Simulation summary

Within r2SCAN, an In atom (bonded to 6 O; 3.38 Å from the defect) at an O vacancy holding two H (charge +2; as one H on metal and a hydroxyl; the missing O was bonded to 2 In, 1 Ga and 1 Zn; nearest metals Zn at 2.0 Å, Ga at 2.1 Å, In at 2.5 Å, In at 2.9 Å and Ga at 3.2 Å) in amorphous In-Ga-Zn-O (In:Ga:Zn = 1:2:1) (remark: not checked against measurements; a learned potential made the glass; without the cell's charged background, about 0.2 eV higher per unit of positive charge; with the core hole its sign may differ) is found to have an initial-state In 1s core-level shift (CLS) from the mean In binding energy in the defect-free film of -0.20 eV and a defect-induced initial-state shift in the In 1s binding energy of the same atom of 0.12 eV.

Within HSE06 on r2SCAN geometries, an O atom (bonded to 2 In, 1 Ga and 1 Zn; 2.42 Å from the defect) at interstitial H (charge +1; as a hydroxyl; nearest metals Zn at 2.3 Å, In at 2.5 Å, Zn at 2.6 Å, Ga at 2.6 Å and Zn at 2.8 Å) in amorphous InGaZnO$_{4}$ (remark: such values missed their lab check; a learned potential made the glass) is found to have a ¹⁷O quadrupolar coupling constant C_Q of -2.18 MHz.

Within r2SCAN+rVV10 with PBEsol's Born charges and ε∞, the rutile phase of TiO$_{2}$ ((111) epilayer, in-plane biaxial strain +1%, space group C2/c, rutile prototype axes a ≤ b, monodomain, strain clamped, T = 0 K) (remark: this method missed its lab check; its symmetry isn't settled; undoped rutile TiO2 comes out much too soft) is found to have a lowest eigenvalue of ε(0) of 218, a second-largest eigenvalue of the total (electronic + ionic) dielectric tensor of 264 and a static relative permittivity ε$_{r}$ (maximum principal value) of 630.

A Si atom (bonded to 1 O at 1.70 Å and 2 Si at 2.38 to 2.39 Å; 0.0 Å from the defect's centre; 0.3 Å into the Si from the interface) at a Si dangling bond (backed by two Si and one O) (charge -1; 0.3 Å into the Si from the interface) in a stack of HfO$_{2}$-on-silicon system with (001) substrate orientation was studied in r2SCAN ΔSCF on HSE06 geometries (remark: atoms' shifts narrowly missed their lab check; one small model of the interface; the frozen core made Si's shifts 12% too large in test molecules), where its ΔE$_{B}$(Si 2p) relative to the same atom in the defect-free system equals -1.44 eV.

Within RPA+rSE@PBEsol//r2SCAN+rVV10, SiMe3(OMe) adsorbed on α-cristobalite SiO2(101) with 2.4 OSiMe3 and 2.4 OH per nm² (coverage 0.61 per nm², intact) (remark: not checked against measurements; distant slab atoms move, so it may depend on the cell's size; one of several forms of this termination) is found to have an adsorption energy, negative when adsorption is favourable of -0.60 eV.

an antiparallel bilayer of SnSe2 sliding from AbC AcB to AbC BaC stacking (sites lettered from the bottom, anions in capitals) was studied in r2SCAN+rVV10, where its a (constrained to the monolayer lattice constant a$_{ML}$) equals 3.816 Å.

Within scalar-relativistic PBE0, the isolated neutral Fe–Ba diatomic system (lowest electronic state found, relative to the separated-atom limit) (remark: not checked against measurements) is found to have a two-body interaction energy at 2.2 Å separation of 0.135 eV.

The band of the O-H stretch of hydrogen-bonded OH bonded to two Hf (one mode per cell) at the reacting site before the step O-H* + SiMe2(NMe2)2 → O-SiMe2(NMe2)* + HNMe2 on hydroxylated monoclinic HfO2(-111), with 2.3 terminal OH and 2.3 bridging OH per nm² (1.3 nm² cell) was studied in PBEsol (remark: not checked against measurements; rough, from few k-points), where its in-plane IR intensity per cell (x + y) equals 2500 km/mol.

Within harmonic transition-state theory on RPBE//rev-vdW-DF2, the reaction Cu(hfac)2* → Cu(CF3C(O)CC(CF3)O)(hfac)* + H* on Al-terminated θ-CuAl2(001) precovered with 15.9 Al per nm² (1.83 nm² cell, hfac: hexafluoroacetylacetonate) (remark: it may split as it lands; only an estimate, as no saddle converged; may be too fast, as any rise to the separated fragments isn't counted) is found to have a base-10 logarithm of the forward reaction rate constant in s⁻¹ at 200 °C of -10.3, a base-10 logarithm of the forward reaction rate constant in s⁻¹ at 300 °C of -6.2 and a base-10 logarithm of the forward reaction rate constant in s⁻¹ at 400 °C of -3.2.

A substrate-free layer, 0.8 nm thick, parallel to the (110) plane of CoAl (Pm$\bar{3}$m, No. 221) (4-atomic-layer-thick film) was studied in r2SCAN on rescaled PBEsol geometries (remark: not checked against measurements), where its E − E$_{bulk}$ per atom at 0 K equals 0.434 eV/atom and its excess energy per unit nominal surface area at 0 K equals 2.47 J/m^2.

an adlayer of tmeda on Al/Ni-terminated NiAl(110) (1.64 nm² cell, tmeda: tetramethylethylenediamine) was studied in rev-vdW-DF2, where its work function for an areal density of 0.6 adsorbates per nm² equals 3.60 eV, its layer-averaged Bader charge of the adsorbates at a surface density of 0.6 nm⁻² equals -0.18 e, its work function for an areal density of 1.2 adsorbates per nm² equals 2.87 eV, its layer-averaged Bader charge of the adsorbates at a surface density of 1.2 nm⁻² equals -0.21 e, its work function for an areal density of 1.8 adsorbates per nm² equals 2.89 eV and its layer-averaged Bader charge of the adsorbates at a surface density of 1.8 nm⁻² equals -0.17 e.

Within transition-state theory on r2SCAN+rVV10, the reaction Hf(OtBu)4 → C16H35HfO4* + H* (by C-H scission; Hf(OtBu)4 = tetrakis(tert-butoxo)hafnium) at a full inhibitor layer of acetylacetone (enol) (bound by Hacac → C5H7O2* + ½ H2; 2.5 per nm²) on clean ruthenium (0001) surface (1.57 nm² supercell, gas pressure 10 Pa) (remark: not checked against measurements; assumes that the H is carried off; the inhibitors move aside, over an unknown barrier; with estimated vibrations) is found to have a log₁₀ of the net reaction rate per surface site (s⁻¹) at 150 °C, side reactions ignored of -13.3, a log₁₀ of the net reaction rate per surface site (s⁻¹) at 250 °C, side reactions ignored of -11.8 and a log₁₀ of the net reaction rate per surface site (s⁻¹) at 350 °C, side reactions ignored of -10.8.